DFT results

compound; symmetry; functional; remark; formation energy per atom [eV per atom]
LuGaTe3; Cmc21; HSE06+D3(BJ); -; -0.9
Ti2Al; I4/mmm; LDA; -; -0.3
monoclinic magnesium zirconium tantalum nitride (Mg2ZrTaN4); P2/m; MS-PBEl; doubtful: it includes the strain energy of another functional's geometry; -1.2
rhombohedral scandium tin carbide (Sc2SnC); R-3m; r2SCAN+D3(BJ)-ATM; -; -0.8
trigonal HfPt2S3Se3; P3m1; r2SCAN+D3(BJ); -; -0.8
tetragonal SnC5Si2; I-4; PET-OMAD-S (machine-learned potential); -; 0.5
rhombohedral GeSb3; R-3m; MS0; doubtful: it relaxed to a cell whose proportions differ from the given one's by over 8%; 0.1
cubic LiNbPtCd intermetallic; F-43m; rSCAN; -; -0.4
rhombohedral ZnSe2C2O6F6; R-3; r2SCAN+D4; doubtful: it includes the strain energy of another functional's geometry; -1.2
tetragonal Co2Ni2GePb; P4mm; LDA; doubtful: it includes the strain energy of another functional's geometry; 0.1
Ga2B2As2PSb; P2; HSE06; -; 0.0
rhombohedral tantalum molybdenum oxide (Ta3MoO6); R3; HSE06; doubtful: it includes the strain energy of another functional's geometry; -2.0
TiCu4Al3; I4/mmm; PBEsol; -; -0.2
tetragonal zirconium titanium tungsten silicide (ZrTiW2Si2); P4mm; r2SCAN-L; -; -0.4
monoclinic Ga2AlB2N5; Cm; r²SCAN; -; -0.8
tetragonal NbRhPtZn intermetallic; I-4m2; HSE06; -; -0.7
monoclinic SrCoS2O8; C2/m; r²SCAN; -; -1.9
Rh2ZnAl; P4/mmm; LDA; -; -0.8
hexagonal Sr2Ag3AuAl6 intermetallic; P-6m2; MS-PBEl; -; -0.4
Ti2MoC2Si; P3m1; r²SCAN; -; -0.7
tetragonal K2ScBO4; I-4; SevenNet-0 (machine-learned potential); -; -2.5
hexagonal TaCuAl intermetallic; P-62m; PBEsol; -; -0.1
tetragonal SrCa2Al intermetallic; P4/mmm; PET-OMat-S (machine-learned potential); -; -0.1
rhombohedral In3Ga4P6As; R3m; r²SCAN; -; -0.4
Na2MnSnTe4; P-4; HSE06; doubtful: it relaxed to a cell whose proportions differ from the given one's by over 8%; -0.7
monoclinic PdGeTe4; P2/m; HSE06; doubtful: it includes the strain energy of another functional's geometry; -0.1
monoclinic Hf6TaNbAl4 intermetallic; C2/m; r2SCAN-L; doubtful: it includes the strain energy of another functional's geometry; -0.3
cubic sodium gold chloride (Na2AuCl); Fm-3m; rSCAN; -; -1.0
monoclinic cadmium mercury zinc selenide (Cd2Hg2ZnSe5); Cm; HSE06; -; -0.6
monoclinic indium gallium aluminum nitride (InGaAlN3); Cm; PET-OMAD-S+D3(BJ) (machine-learned potential); -; -0.7
orthorhombic Ru3Ir intermetallic; Pmm2; MACE-MPA-0 (machine-learned potential); -; 0.0
scheelite-type LuAsO4; -; r²SCAN; -; -2.6